Simulation summary

When the half-Heusler YNiBi(110) surface (6.8 Å thick) is calculated with GGA-PBEsol, the γ_surf is 1.29 J/m².